Crystal, Symmetry, System, Theory, Remark, Result
Ba2SrTi3O9, Cm, "K substituting for Ba, 1 in 4", optB88-vdW, doubtful: it includes the strain energy of another functional's geometry, substitution energy 4.34 eV
AlN, R3m, -, HSE06, -, lattice constant a 3.095 Å; lattice constant c 37.61 Å